* (101) surface of α-cristobalite SiO2 with a single-silanol density of 4.9 nm⁻², C atom (in C2H6O2Sb; bonded to 3 H and C) of the adsorbed product of the step O-Sb(OEt)2* + H2O → O-Sb(OH)(OEt)* + EtOH (earlier: Sb(OEt)3 binds at O-H and loses OEt as EtOH), coverage = 0.61/nm2: r²SCAN ΔSCF on r²SCAN+rVV10 geometries (remark: not checked against measurements; the product may have lower forms; less sure, as electrons probably drifted into a level that the hole pulls down) core-level C 1s binding-energy shift (relative to C bonded to 3 H and C in gaseous Sb(OEt)3) 0.14 eV, final-state (screening) part of the C 1s shift (relative to C bonded to 3 H and C in gaseous Sb(OEt)3) -0.62 eV
* bare W(110), C atom (in C6H5S; bonded to H and 2 C, and to W of the surface; C-C 1.44 Å, C-surface W 2.53 Å; one of 2 alike) of reacted PhSH (split into C6H5S (on W) and H (on W)), coverage 0.88 per nm²: r²SCAN ΔSCF on r²SCAN+rVV10 geometries (remark: not checked against measurements; other products may be lower) core-level C 1s binding-energy shift (relative to C bonded to H and 2 C in gaseous PhSH, which has several such atoms, after adding the adsorbate-free surface's work function) -0.56 eV, initial-state part of the C 1s shift (relative to C bonded to H and 2 C in gaseous PhSH, which has several such atoms, after adding the adsorbate-free surface's work function) 2.18 eV, final-state (screening) part of the C 1s shift (relative to C bonded to H and 2 C in gaseous PhSH, which has several such atoms, after adding the adsorbate-free surface's work function) -2.74 eV
* monoclinic HfO2(-111) hydroxylated to 2.3 bridged and 2.3 terminal OH groups/nm², C atom (in C4H13N2OZr; bonded to 3 H and N; one of 4 alike) of the adsorbed product of the step O-Zr(NMe2)3* + H2O → O-Zr(NMe2)2(OH)* + HNMe2 (earlier: Zr(NMe2)4 binds at O-H and loses NMe2 as HNMe2), coverage = 0.76/nm2: r²SCAN ΔSCF on r²SCAN+rVV10 geometries (remark: not checked against measurements; the product may have lower forms) C 1s BE shift relative to the average over 8 C atoms with 3 H and one N neighbor in free Zr(NMe2)4 molecules -0.61 eV, initial-state part of the C 1s shift (relative to C bonded to 3 H and N in gaseous Zr(NMe2)4, a mean over 8 such atoms) 0.59 eV, relaxation (final-state) contribution to the C 1s core-level shift relative to C bonded to 3 H and N in gaseous Zr[N(CH3)2]4, mean over 8 such atoms -1.20 eV
* hydroxylated α-Al2O3(0001), with 15.3 bridging OH per nm², C atom (in a molecule with no bond to the surface; bonded to 3 H and C; one of 2 alike) of intact adsorbed SiMe3(NEt2), coverage 0.73 per nm²: HSE06 ΔSCF on r²SCAN+rVV10 geometries (remark: not checked against measurements) core-level C 1s binding-energy shift (relative to C bonded to 3 H and C in gaseous SiMe3(NEt2)) -0.61 eV
* (0001) face of GaN with three quarters of its outermost gallium atoms bound to OH and the remainder to H2O, C atom (in C6H8N, which has no bond to the surface; bonded to H and 2 C; one of 5 alike) of reacted aniline (turned into C6H8N (with H from the slab, with no bond to the surface)), coverage = 0.95/nm2: PBEsol ΔSCF on r²SCAN+rVV10 geometries (remark: not checked against measurements; the slab has an unscreened polarization field; the surface is metastable, as it has a lower form; other products may be lower) C 1s BE shift vs. C bound to H and 2 C in aniline vapor, averaged over 5 such atoms 0.23 eV
* pristine (0001) facet of β-phase Si3N4, C atom (in C10H29N5Ta; bonded to 3 H and N; C-N 1.46 Å; one of 7 alike) of reacted Ta(NMe2)5 (split into C8H23N4Ta (on N and Si), H (on N) and C2H6N (on Si)), coverage = 0.67/nm2: HSE06 ΔSCF on r²SCAN+rVV10 geometries (remark: not checked against measurements; the surface is metastable, as it has a lower form; other products may be lower) ΔEb C 1s relative to C bonded to 3 H and N in PDMAT vapor 0.86 eV
* hydroxyl-terminated wurtzite ZnO(0001) with bridging OH at a surface density of 5.6 nm⁻², C atom (in CH3O; bonded to 3 H and O) of the adsorbed product of the step OH* + MeOH → OMe* + H2O, coverage = 0.92/nm2: HSE06 ΔSCF on r²SCAN+rVV10 geometries (remark: not checked against measurements; the slab has an unscreened polarization field; the product may have lower forms) C 1s BE shift referenced to C with 3 H and one O as bonded neighbours in methanol vapour -2.62 eV
* bare θ-TaN(0001), ending in Ta, C atom (in C2H5; bonded to 3 H and C, and to Ta of the surface) of reacted EtSH (split into C2H5 (on Ta), S (on Ta) and H (on Ta)), coverage = 1.12/nm2: r²SCAN ΔSCF on r²SCAN+rVV10 geometries (remark: not checked against measurements; the surface is metastable, as it has a lower form; other products may be lower) core-level C 1s binding-energy shift (relative to C bonded to 3 H and C in gaseous EtSH, after adding the adsorbate-free surface's work function) -0.98 eV, initial-state part of the C 1s shift (relative to C bonded to 3 H and C in gaseous EtSH, after adding the adsorbate-free surface's work function) 2.13 eV, final-state (screening) part of the C 1s shift (relative to C bonded to 3 H and C in gaseous EtSH, after adding the adsorbate-free surface's work function) -3.11 eV
* SiO2 on a 4H-SiC(1-100) substrate, C atom (bonded to 3 Si at 1.78 to 1.79 Å; 3.4 Å from the defect's centre; 1.2 Å into the 4H-SiC from the interface) at interstitial C (charge -1; spin moment 1 μB; 1.2 Å into the amorphous SiO2 from the interface) in a stack: PBEsol ΔSCF on HSE06 geometries (remark: atoms' shifts narrowly missed their lab check; one small model of the interface; the mean of any spin-split line) C 1s chemical shift relative to the same atom in the absence of the defect -3.60 eV
* Mo(110) surface with a 1/2 ML (2×1) oxygen overlayer in threefold sites, C atom (bonded to 3 H and N; one of 8 alike) of intact adsorbed Ti(NMe2)4, coverage = 0.89/nm2: PBEsol ΔSCF on r²SCAN+rVV10 geometries (remark: not checked against measurements; at best metastable, as a reacted form is lower) core-level C 1s binding-energy shift (relative to C bonded to 3 H and N in gaseous Ti(NMe2)4, a mean over 8 such atoms, after adding the adsorbate-free surface's work function) -0.62 eV
* (2×1)-reconstructed Si(100) surface with one Si–OH and one Si–H per dimer, all Si–OH on the same side of the row, C atom (bonded to 3 H and N; one of 4 alike) of intact adsorbed Hf(NEtMe)4, coverage = 0.42/nm2: r²SCAN ΔSCF on r²SCAN+rVV10 geometries (remark: not checked against measurements; the surface is metastable, as it has a lower form; at best metastable, as a reacted form is lower) C 1s binding-energy shift relative to gas-phase Hf(NEtMe)4 (C bonded to 3 H and N), averaged over 4 atoms of this kind -1.01 eV, initial-state C 1s binding energy shift vs. C bonded to 3 H and N in gas-phase Hf(NEtMe)4, mean of 4 such atoms 0.16 eV, ΔBE_final(C 1s) vs. gas-phase TEMAHf, C with 3 H and N neighbours, mean over 4 such atoms -1.17 eV
* hydroxylated monoclinic ZrO2(-111), with 4.5 bridging OH per nm², C atom (bonded to 3 H and Ga; C-Ga 2.00 Å; one of 2 alike) of intact adsorbed GaMe3, coverage 0.75 per nm²: PBEsol ΔSCF on r²SCAN+rVV10 geometries (remark: not checked against measurements; a bond of the surface opens) ΔEB(C 1s) relative to gas-phase TMGa (C bound to 3 H and Ga) -1.77 eV